Simulation summary

DFT-HSE06 predicts that Hf on C's site in C [Fd-3m] (in its lowest form at each charge) has a minimum eigenvalue of the elastic dipole tensor P(q = +1), electron chemical potential at the VBM (positive for a defect that expands the host) of 26.2 eV, an intermediate principal double-force moment of the defect (elastic dipole, positive = expansive), charge +1, Fermi level at the top of the valence band of 47.7 eV and a highest principal component of the elastic dipole tensor, P_max (charge state +1, Fermi level at the valence band maximum, positive for expansion of the host) of 62.8 eV.
HSEsol predicts that the silicon-silicon pair (Si_Hf–Si_Hf) in hafnon (HfSiO₄) (most favourable atomic arrangement for each defect charge) (remark: the supercell may bias an open shell's anisotropy; not checked against measurements) has a minimum eigenvalue of the elastic dipole tensor P(q = +1), electron chemical potential at the VBM (positive for a defect that expands the host) of 7.7 eV, an intermediate principal double-force moment of the defect (elastic dipole, positive = expansive), charge +1, Fermi level at the top of the valence band of 13.8 eV and a highest principal component of the elastic dipole tensor, P_max (charge state +1, Fermi level at the valence band maximum, positive for expansion of the host) of 24.2 eV.
HSEsol gives the aluminum-lithium pair (Al_Si–Liᵢ) in alpha-quartz SiO₂ (most favourable atomic arrangement for each defect charge) (remark: the supercell may bias an open shell's anisotropy; not checked against measurements) a minimum eigenvalue of the elastic dipole tensor P(q = +1), electron chemical potential at the VBM (positive for a defect that expands the host) of -2.0 eV, an intermediate principal double-force moment of the defect (elastic dipole, positive = expansive), charge +1, Fermi level at the top of the valence band of 3.5 eV and a highest principal component of the elastic dipole tensor, P_max (charge state +1, Fermi level at the valence band maximum, positive for expansion of the host) of 5.8 eV.
DFT-r2SCAN predicts that the boron-magnesium pair (B_Si–Mg_Si) in beta-Si₃N₄ (most favourable atomic arrangement for each defect charge) (remark: the supercell may bias an open shell's anisotropy; not checked against measurements) has a minimum principal component of the elastic dipole tensor for q = 0 (positive = expansive) of -10.5 eV, a median of the three elastic dipole tensor eigenvalues for the defect with charge 0 (positive when the crystal tends to expand) of 11.9 eV and a largest eigenvalue of the defect force-dipole tensor at charge 0 (positive when the defect expands the lattice) of 19.8 eV.
DFT-HSE06 gives the beryllium-germanium pair (Be_Al–Ge_Al) in aluminum nitride AlN (most favourable atomic arrangement for each defect charge) (remark: the pair may not be bound; not checked against measurements) a minimum eigenvalue of the elastic dipole tensor P(q = -2), electron chemical potential at the VBM (positive for a defect that expands the host) of 2.9 eV, an intermediate principal double-force moment of the defect (elastic dipole, positive = expansive), charge -2, Fermi level at the top of the valence band of 9.7 eV and a highest principal component of the elastic dipole tensor, P_max (charge state -2, Fermi level at the valence band maximum, positive for expansion of the host) of 9.9 eV.
DFT-HSE06 predicts that the indium-tellurium pair (In_Si–Te_Si) in Si (most favourable atomic arrangement for each defect charge) has a minimum principal component of the elastic dipole tensor for q = 0 (positive = expansive) of 9.3 eV, a median of the three elastic dipole tensor eigenvalues for the defect with charge 0 (positive when the crystal tends to expand) of 15.9 eV and a largest eigenvalue of the defect force-dipole tensor at charge 0 (positive when the defect expands the lattice) of 15.9 eV.
DFT-HSE06 predicts that C on O's site next to Sc on Zr's site in monoclinic ZrO2 [P21/c] (in its lowest form at each charge) (remark: the pair may not be bound; not checked against measurements) has a minimum eigenvalue of the elastic dipole tensor P(q = -3), electron chemical potential at the VBM (positive for a defect that expands the host) of 3.2 eV, an intermediate principal double-force moment of the defect (elastic dipole, positive = expansive), charge -3, Fermi level at the top of the valence band of 7.5 eV and a highest principal component of the elastic dipole tensor, P_max (charge state -3, Fermi level at the valence band maximum, positive for expansion of the host) of 19.3 eV.
DD-r²SCAN gives the fluorine-indium pair (F_O–In_Sn) in tetragonal rutile SnO₂ (most favourable atomic arrangement for each defect charge) (remark: not checked against measurements) a minimum principal component of the elastic dipole tensor for q = 0 (positive = expansive) of 2.7 eV, a median of the three elastic dipole tensor eigenvalues for the defect with charge 0 (positive when the crystal tends to expand) of 7.5 eV and a largest eigenvalue of the defect force-dipole tensor at charge 0 (positive when the defect expands the lattice) of 9.2 eV.
DFT-PBEsol gives a chromium interstitial defect in BN [F-43m, #216] (in the lowest-energy configuration along its migration path) (remark: not checked against measurements) a minimum principal component of the elastic dipole tensor for q = 0 (positive = expansive) of 22.2 eV, a median of the three elastic dipole tensor eigenvalues for the defect with charge 0 (positive when the crystal tends to expand) of 38.4 eV and a largest eigenvalue of the defect force-dipole tensor at charge 0 (positive when the defect expands the lattice) of 59.8 eV.
DFT-HSE06 gives interstitial Sb in ZrSiO4 [I41/amd] (in the lowest form on its migration path) (remark: not checked against measurements) a minimum eigenvalue of the elastic dipole tensor P(q = +3), electron chemical potential at the VBM (positive for a defect that expands the host) of 22.3 eV, an intermediate principal double-force moment of the defect (elastic dipole, positive = expansive), charge +3, Fermi level at the top of the valence band of 33.3 eV and a highest principal component of the elastic dipole tensor, P_max (charge state +3, Fermi level at the valence band maximum, positive for expansion of the host) of 41.9 eV.
DFT-HSE06 gives Ga on Hf's site next to Ti on Hf's site in HfZrO4 [Pc] (an ordered alloy, in its lowest form at each charge) (remark: the pair may not be bound; the supercell may bias an open shell's anisotropy; not checked against measurements) a minimum eigenvalue of the elastic dipole tensor P(q = -2), electron chemical potential at the VBM (positive for a defect that expands the host) of -3.1 eV, an intermediate principal double-force moment of the defect (elastic dipole, positive = expansive), charge -2, Fermi level at the top of the valence band of 0.9 eV and a highest principal component of the elastic dipole tensor, P_max (charge state -2, Fermi level at the valence band maximum, positive for expansion of the host) of 4.5 eV.
DFT-HSE06 gives the calcium-vacancy pair (Ca_Y–V_O) in C-type Y₂O₃ (most favourable atomic arrangement for each defect charge) (remark: not checked against measurements) a minimum eigenvalue of the elastic dipole tensor P(q = +1), electron chemical potential at the VBM (positive for a defect that expands the host) of 1.9 eV, an intermediate principal double-force moment of the defect (elastic dipole, positive = expansive), charge +1, Fermi level at the top of the valence band of 3.3 eV and a highest principal component of the elastic dipole tensor, P_max (charge state +1, Fermi level at the valence band maximum, positive for expansion of the host) of 5.2 eV.
DD-r²SCAN gives Zr on Sc's site next to interstitial H in cubic Sc2O3 [Ia-3] (in its lowest form at each charge) (remark: the pair may not be bound; not checked against measurements) a minimum eigenvalue of the elastic dipole tensor P(q = -2), electron chemical potential at the VBM (positive for a defect that expands the host) of 9.9 eV, an intermediate principal double-force moment of the defect (elastic dipole, positive = expansive), charge -2, Fermi level at the top of the valence band of 11.9 eV and a highest principal component of the elastic dipole tensor, P_max (charge state -2, Fermi level at the valence band maximum, positive for expansion of the host) of 14.3 eV.
DFT-r2SCAN gives the germanium-nitrogen pair (Ge_Ga–N_O) in beta-Ga₂O₃ [C2/m, #12] (most favourable atomic arrangement for each defect charge) (remark: the supercell may bias an open shell's anisotropy; not checked against measurements) a minimum eigenvalue of the elastic dipole tensor P(q = +1), electron chemical potential at the VBM (positive for a defect that expands the host) of -1.9 eV, an intermediate principal double-force moment of the defect (elastic dipole, positive = expansive), charge +1, Fermi level at the top of the valence band of 1.6 eV and a highest principal component of the elastic dipole tensor, P_max (charge state +1, Fermi level at the valence band maximum, positive for expansion of the host) of 2.6 eV.
DFT-r2SCAN gives Be on Ga's site next to Se on As's site in zinc-blende GaAs [F-43m] (in its lowest form at each charge) a minimum principal component of the elastic dipole tensor for q = 0 (positive = expansive) of -4.6 eV, a median of the three elastic dipole tensor eigenvalues for the defect with charge 0 (positive when the crystal tends to expand) of -4.6 eV and a largest eigenvalue of the defect force-dipole tensor at charge 0 (positive when the defect expands the lattice) of -4.3 eV.
DFT-r2SCAN predicts that a helium interstitial defect in anatase (TiO₂) (in the lowest-energy configuration along its migration path) (remark: not checked against measurements) has a minimum principal component of the elastic dipole tensor for q = 0 (positive = expansive) of 0.2 eV, a median of the three elastic dipole tensor eigenvalues for the defect with charge 0 (positive when the crystal tends to expand) of 3.3 eV and a largest eigenvalue of the defect force-dipole tensor at charge 0 (positive when the defect expands the lattice) of 4.6 eV.